a-Si$_{0.51}$Al$_{0.28}$P$_{0.21}$O$_{1.965}$; r²SCAN with HSE06's shift (remark: a learned potential made the glass); calculated optical gap E_opt from Tauc extrapolation 7.137 eV; index of refraction (n) for 633 nm light 1.479
a-Al0.77Ti0.23O1.61; r²SCAN with HSE06's shift (remark: a learned potential made the glass); calculated optical gap E_opt from Tauc extrapolation 4.420 eV; index of refraction (n) for 633 nm light 1.870
a-Ta0.79Si0.21O2.4; r²SCAN with HSE06's shift (remark: a learned potential made the glass); calculated optical gap E_opt from Tauc extrapolation 4.769 eV; index of refraction (n) for 633 nm light 1.974
a-Ta0.7Nb0.18Bi0.12O2.38; r²SCAN with HSE06's shift (remark: a learned potential made the glass); calculated optical gap E_opt from Tauc extrapolation 4.278 eV; index of refraction (n) for 633 nm light 2.165
a-Hf0.53Y0.33Zr0.14O1.83; r²SCAN with HSE06's shift (remark: a learned potential made the glass); calculated optical gap E_opt from Tauc extrapolation 5.427 eV; index of refraction (n) for 633 nm light 2.065
amorphous silicon boron aluminum oxynitride (B/(Si+B+Al) = 0.32, Al/(Si+B+Al) = 0.09, N/(N+O) = 0.06); r²SCAN with HSE06's shift (remark: a learned potential made the glass); calculated optical gap E_opt from Tauc extrapolation 6.643 eV; index of refraction (n) for 633 nm light 1.500
a-Ti0.29W0.27Nb0.24La0.2O2.29; r²SCAN with HSE06's shift (remark: a learned potential made the glass); calculated optical gap E_opt from Tauc extrapolation 4.198 eV; index of refraction (n) for 633 nm light 2.103
amorphous silicon strontium aluminum oxynitride (Sr/(Si+Sr+Al) = 0.21, Al/(Si+Sr+Al) = 0.09, N/(N+O) = 0.51); r²SCAN with HSE06's shift (remark: a learned potential made the glass); calculated optical gap E_opt from Tauc extrapolation 4.723 eV; index of refraction (n) for 633 nm light 1.801
a-La0.95Hf0.05O1.52; r²SCAN with HSE06's shift (remark: a learned potential made the glass); calculated optical gap E_opt from Tauc extrapolation 4.843 eV; index of refraction (n) for 633 nm light 2.100
a-Ta0.64Nb0.16Ti0.13La0.07O2.37; r²SCAN with HSE06's shift (remark: a learned potential made the glass); calculated optical gap E_opt from Tauc extrapolation 4.422 eV; index of refraction (n) for 633 nm light 2.156
a-Ti0.61Ta0.28Nb0.06Ba0.05O2.12; r²SCAN with HSE06's shift (remark: a learned potential made the glass); calculated optical gap E_opt from Tauc extrapolation 4.173 eV; index of refraction (n) for 633 nm light 2.276
amorphous silicon zirconium oxynitride (Zr/(Si+Zr) = 0.17, N/(N+O) = 0.7); r²SCAN with HSE06's shift (remark: a learned potential made the glass); calculated optical gap E_opt from Tauc extrapolation 3.513 eV; index of refraction (n) for 633 nm light 2.070
a-Sb0.55Te0.35Se0.1; r²SCAN with HSE06's shift (remark: a learned potential made the glass; this method failed a lab check: Tauc gap, between like materials); calculated optical gap E_opt from Tauc extrapolation 0.542 eV
amorphous As39Ge27Se34; r²SCAN with HSE06's shift (remark: a learned potential made the glass; this method failed a lab check: Tauc gap, between like materials); calculated optical gap E_opt from Tauc extrapolation 1.091 eV
a-Hf0.76Si0.24Ox; r²SCAN with HSE06's shift (remark: a learned potential made the glass); calculated optical gap E_opt from Tauc extrapolation 5.710 eV; index of refraction (n) for 633 nm light 1.950
amorphous Si61Mg39 oxynitride with 26% N; r²SCAN with HSE06's shift (remark: a learned potential made the glass); calculated optical gap E_opt from Tauc extrapolation 5.262 eV; index of refraction (n) for 633 nm light 1.693
a-Hf0.64Ti0.21Al0.15O1.93; r²SCAN with HSE06's shift (remark: a learned potential made the glass); calculated optical gap E_opt from Tauc extrapolation 4.367 eV; index of refraction (n) for 633 nm light 2.106
amorphous hafnium lutetium oxynitride (Lu/(Hf+Lu) = 0.46, N/(N+O) = 0.29); r²SCAN with HSE06's shift (remark: a learned potential made the glass); calculated optical gap E_opt from Tauc extrapolation 3.528 eV; index of refraction (n) for 633 nm light 2.234
a-Si0.57Ca0.27Ge0.16O1.73; r²SCAN with HSE06's shift (remark: a learned potential made the glass); calculated optical gap E_opt from Tauc extrapolation 5.788 eV; index of refraction (n) for 633 nm light 1.593
a-Se0.4Te0.36Ge0.24; r²SCAN with HSE06's shift (remark: a learned potential made the glass; this method failed a lab check: Tauc gap, between like materials); calculated optical gap E_opt from Tauc extrapolation 1.039 eV
a-Al0.57B0.22Ge0.16Ti0.05O1.6; r²SCAN with HSE06's shift (remark: a learned potential made the glass); calculated optical gap E_opt from Tauc extrapolation 4.763 eV; index of refraction (n) for 633 nm light 1.687
a-Bi0.6Ba0.4O1.3; r²SCAN with HSE06's shift (remark: a learned potential made the glass); calculated optical gap E_opt from Tauc extrapolation 3.176 eV; index of refraction (n) for 633 nm light 2.107
a-Al0.62Zr0.38O1.69; r²SCAN with HSE06's shift (remark: a learned potential made the glass); calculated optical gap E_opt from Tauc extrapolation 5.486 eV; index of refraction (n) for 633 nm light 1.907
amorphous strontium boron aluminum silicon oxynitride (B/(Sr+B+Al+Si) = 0.28, Al/(Sr+B+Al+Si) = 0.23, Si/(Sr+B+Al+Si) = 0.18, N/(N+O) = 0.42); r²SCAN with HSE06's shift (remark: a learned potential made the glass); calculated optical gap E_opt from Tauc extrapolation 4.579 eV; index of refraction (n) for 633 nm light 1.787
amorphous silicon calcium aluminum oxynitride (Ca/(Si+Ca+Al) = 0.15, Al/(Si+Ca+Al) = 0.12, N/(N+O) = 0.69); r²SCAN with HSE06's shift (remark: a learned potential made the glass); calculated optical gap E_opt from Tauc extrapolation 4.762 eV; index of refraction (n) for 633 nm light 1.899
a-Si0.59Y0.3Sr0.11O1.74; r²SCAN with HSE06's shift (remark: a learned potential made the glass); calculated optical gap E_opt from Tauc extrapolation 6.389 eV; index of refraction (n) for 633 nm light 1.671
a-Al0.54Si0.28B0.18O1.64; r²SCAN with HSE06's shift (remark: a learned potential made the glass); calculated optical gap E_opt from Tauc extrapolation 6.426 eV; index of refraction (n) for 633 nm light 1.551
a-Te0.68Si0.32; r²SCAN with HSE06's shift (remark: a learned potential made the glass; this method failed a lab check: Tauc gap, between like materials); calculated optical gap E_opt from Tauc extrapolation 1.194 eV
a-Si0.94Ge0.06Ox; r²SCAN with HSE06's shift (remark: a learned potential made the glass); calculated optical gap E_opt from Tauc extrapolation 7.138 eV; index of refraction (n) for 633 nm light 1.458
a-Sn0.79Ge0.16Ga0.05O1.98; r²SCAN with HSE06's shift (remark: a learned potential made the glass); calculated optical gap E_opt from Tauc extrapolation 2.301 eV; index of refraction (n) for 633 nm light 2.047
a-Si0.85P0.15O2.08; r²SCAN with HSE06's shift (remark: a learned potential made the glass); calculated optical gap E_opt from Tauc extrapolation 7.955 eV; index of refraction (n) for 633 nm light 1.483
a-Ge0.79Bi0.21O1.9; r²SCAN with HSE06's shift (remark: a learned potential made the glass); calculated optical gap E_opt from Tauc extrapolation 4.551 eV; index of refraction (n) for 633 nm light 1.807